We ran MACE-MPA-0+D3(BJ) (machine-learned potential) on ordered Na1.75Li0.25O [#44] and found that its largest normal-mode wavenumber at the simulation cell's Brillouin-zone center is 468.5 1/cm and its alloy formation enthalpy from the P42/mnm parent compounds Li2O and Na2O is 21.85 meV/atom.
We ran r²SCAN on orthorhombic Ag2Se and found that its largest normal-mode wavenumber at the simulation cell's Brillouin-zone center is 174.4 1/cm.
When MnNaSb [#129] (ε_[100] = -0.5%, uniaxial) is calculated with MACE-MPA-0 (machine-learned potential), the largest normal-mode wavenumber at the simulation cell's Brillouin-zone center is 179.5 1/cm, the E(ε) − E(0) is 0.079 meV/atom and the uniaxial stress (tension positive) is -0.188 GPa.
We ran r²SCAN on Bi4Mg4RbK3 [#107] and found that its largest normal-mode wavenumber at the simulation cell's Brillouin-zone center is 252.2 1/cm and its alloy formation enthalpy from the P4/nmm parent compounds RbMgBi and KMgBi is 1.795 meV/atom.
We ran r²SCAN on ordered Ba0.5Ca0.5O2 [#65] and found that its largest normal-mode wavenumber at the simulation cell's Brillouin-zone center is 939.3 1/cm.
When CaBa2B2Se6 [#12] is calculated with HSE, the largest normal-mode wavenumber at the simulation cell's Brillouin-zone center is 754.7 1/cm.
When Ag4SiGeSe5S [#8] is calculated with GGA-PBEsol, the largest normal-mode wavenumber at the simulation cell's Brillouin-zone center is 419.2 1/cm and the alloy formation enthalpy from the Cm parent compounds Ag4SiGeSe6 and Ag4SiGeS6 is 11.38 meV/atom.
We ran r²SCAN on TaAlO4 [#65] and found that its largest normal-mode wavenumber at the simulation cell's Brillouin-zone center is 859.7 1/cm.
When MgCoHf4 [#123] is calculated with PET-OMat-S (machine-learned potential), the largest normal-mode wavenumber at the simulation cell's Brillouin-zone center is 228.1 1/cm.
We ran PET-OMAD-S (machine-learned potential) on Ga3InNP2As [#25] and found that its largest normal-mode wavenumber at the simulation cell's Brillouin-zone center is 537.5 1/cm and its alloy formation enthalpy from the Pmm2 parent compounds In4NP2As and Ga4NP2As is -19.42 meV/atom.
We ran PET-MAD-S 1.6 (machine-learned potential) on BiRbFr2H3F3 [#42] and found that its largest normal-mode wavenumber at the simulation cell's Brillouin-zone center is 1384 1/cm.
When FeO2 [#102] (ε_[100] = +0.8%, uniaxial) is calculated with r²SCAN, the largest normal-mode wavenumber at the simulation cell's Brillouin-zone center is 776.4 1/cm, the maximum spin magnetic moment on a single atom is 1.717 Bohr magnetons, the E(ε) − E(0) is 0.280 meV/atom and the uniaxial stress (tension positive) is 1.257 GPa.
We ran GGA-PBEsol on GaIn2AlO4F4 [#8] and found that its largest normal-mode wavenumber at the simulation cell's Brillouin-zone center is 739.9 1/cm.
We ran HSE on Ba2HfZrSi2O10 [P-1] and found that its largest normal-mode wavenumber at the simulation cell's Brillouin-zone center is 942.2 1/cm.
We ran HSE on NiYScSiO6 [R3] and found that its largest normal-mode wavenumber at the simulation cell's Brillouin-zone center is 774.7 1/cm, its maximum spin magnetic moment on a single atom is 1.735 Bohr magnetons and its alloy formation enthalpy from the R-3 parent compounds NiY2SiO6 and NiSc2SiO6 is 8.408 meV/atom.
When Ga2CuRh4Cr [#123] (at p = 7.5 GPa) is calculated with PET-OMat-S (machine-learned potential), the largest normal-mode wavenumber at the simulation cell's Brillouin-zone center is 268.9 1/cm.
We ran GGA-PBEsol on AgNa4F4Br [#8] and found that its largest normal-mode wavenumber at the simulation cell's Brillouin-zone center is 348.4 1/cm.
When SnGe3C4 [Amm2] is calculated with r²SCAN, the largest normal-mode wavenumber at the simulation cell's Brillouin-zone center is 804.4 1/cm and the alloy formation enthalpy from the P42/mnm parent compounds GeC and SnC is 53.42 meV/atom.
We ran MACE-MPA-0 (machine-learned potential) on RuPtAl2 [P4/mmm] and found that its largest normal-mode wavenumber at the simulation cell's Brillouin-zone center is 314.7 1/cm.
When NbTiHfN3 [#107] is calculated with SevenNet-l3i5 (machine-learned potential), the largest normal-mode wavenumber at the simulation cell's Brillouin-zone center is 562.6 1/cm.
When SnAu2GeAs2 [#1] is calculated with GGA-PBEsol, the largest normal-mode wavenumber at the simulation cell's Brillouin-zone center is 243.7 1/cm and the alloy formation enthalpy from the C2 parent compounds AuSnAs and AuGeAs is 11.15 meV/atom.
We ran r²SCAN+D3(BJ)-ATM on CsI2Cl [R-3m] and found that its largest normal-mode wavenumber at the simulation cell's Brillouin-zone center is 183.9 1/cm.
When HfMnF6 [#2] is calculated with r²SCAN, the largest normal-mode wavenumber at the simulation cell's Brillouin-zone center is 652.1 1/cm and the maximum spin magnetic moment on a single atom is 4.450 Bohr magnetons.
When NaN3 [C2/m] is calculated with r²SCAN+D3(BJ), the largest normal-mode wavenumber at the simulation cell's Brillouin-zone center is 2197 1/cm.
When rock-salt YAs is calculated with DFT-LDA, the largest normal-mode wavenumber at the simulation cell's Brillouin-zone center is 208.8 1/cm.
When rock-salt ScP [#225] is calculated with GGA-PBEsol, the largest normal-mode wavenumber at the simulation cell's Brillouin-zone center is 330.8 1/cm.
We ran DFT-LDA on Zn2Si [#225] and found that its largest normal-mode wavenumber at the simulation cell's Brillouin-zone center is 330.6 1/cm.
When BiSrBaSbO6 [#8] is calculated with HSE, the largest normal-mode wavenumber at the simulation cell's Brillouin-zone center is 695.4 1/cm.
We ran PET-OMat-S (machine-learned potential) on In2NaI2Cl [#15] and found that its largest normal-mode wavenumber at the simulation cell's Brillouin-zone center is 173.9 1/cm.
When TlFrIBr [#10] is calculated with r²SCAN, the largest normal-mode wavenumber at the simulation cell's Brillouin-zone center is 75.45 1/cm and the alloy formation enthalpy from the R-3m parent compounds FrTlBr2 and FrTlI2 is 16.44 meV/atom.
When NbOI2 [#5] is calculated with r²SCAN+D3(BJ), the largest normal-mode wavenumber at the simulation cell's Brillouin-zone center is 474.8 1/cm.
When Ca2BaCs2Se4 [#12] is calculated with r²SCAN, the largest normal-mode wavenumber at the simulation cell's Brillouin-zone center is 261.8 1/cm.